With r2SCAN, against HSE06's band edges, we obtain for a substitutional Al impurity at the Ti site in Ti2LaRb2O6F (I4/mmm) an EC − ED of 3.41 eV.

Calculations on interstitial H in Ga27As26N (P1) with r2SCAN, against HSE06's band edges yield an EC − ED of 0.20 eV, a distance of the deepest charge transition level from the closer band edge of 0.20 eV and a H⁺ interstitial formation energy at the valence band edge of 0.32 eV.

With r2SCAN, against HSE06's band edges, we obtain for a substitutional Mg impurity at the Sc site in ScBiO4 (P2/c) an EC − ED of 1.52 eV, an EA − EV of 1.06 eV and a distance of the deepest charge transition level from the closer band edge of 1.06 eV.

Calculations on Sb on Te's site in Cs2Cd3Te4 (Ibam) with r2SCAN+rVV10, against HSE06's band edges yield an EC − ED of 1.77 eV, an EA − EV of 0.85 eV, a distance of the deepest charge transition level from the closer band edge of 0.85 eV, a peak position of the acceptor luminescence band of 1.23 eV and a classical energy barrier to non-radiative capture at the defect of 0.90 eV.

With r2SCAN, against HSE06's band edges, we obtain for a Cl interstitial in Al5GaO9 (P-3) an EC − ED of 3.59 eV, an EA − EV of 3.57 eV and a distance of the deepest charge transition level from the closer band edge of 3.57 eV.

With r2SCAN, against HSE06's band edges, we obtain for a H interstitial in TaCu2AgTe4 (P-42m) an EC − ED of 1.23 eV, an EA − EV of 0.91 eV, a distance of the deepest charge transition level from the closer band edge of 0.82 eV and a H⁺ interstitial formation energy at the valence band edge of 1.36 eV.

Calculations on a H interstitial in Be3HgTe4 (I-42m) with r2SCAN+rVV10, against HSE06's band edges yield an EC − ED of 1.25 eV, an EA − EV of 0.69 eV, a distance of the deepest charge transition level from the closer band edge of 0.69 eV and a H⁺ interstitial formation energy at the valence band edge of 1.31 eV.

Calculations on interstitial H in Ga2Ge2O7 (P21/c) with r2SCAN, against HSE06's band edges yield an EC − ED of 0.12 eV, a distance of the deepest charge transition level from the closer band edge of 0.12 eV and a defect formation energy of the +1 hydrogen interstitial at the valence band edge with respect to gaseous H2 of -2.70 eV.

With r2SCAN+rVV10, against HSE06's band edges, we obtain for a H interstitial in indium(I) chloride (InCl) (Cmcm) an EC − ED of 0.89 eV, an EA − EV of 0.55 eV, a distance of the deepest charge transition level from the closer band edge of 0.55 eV and a H⁺ interstitial formation energy at the valence band edge of 0.99 eV.

Calculations on a substitutional P impurity at the S site in Be2MgS3 (Cmc2_1) with r2SCAN, against HSE06's band edges yield an EC − ED of 3.71 eV, an EA − EV of 1.72 eV, a distance of the deepest charge transition level from the closer band edge of 1.72 eV, a peak position of the acceptor luminescence band of 2.85 eV and a classical energy barrier to non-radiative capture at the defect of 3.97 eV.

Calculations on a substitutional Sb impurity at the Te site in GaCuSiTe4 (I-4) with r2SCAN, against HSE06's band edges yield an EC − ED of 1.18 eV, an EA − EV of 0.49 eV and a distance of the deepest charge transition level from the closer band edge of 0.49 eV.

Calculations on a H interstitial in TiSi5O12 (C2) with r2SCAN, against HSE06's band edges yield an EC − ED of 1.85 eV, a distance of the deepest charge transition level from the closer band edge of 1.85 eV, an EA − EV of 4.89 eV and a defect formation energy of the +1 hydrogen interstitial at the valence band edge with respect to gaseous H2 of -2.41 eV.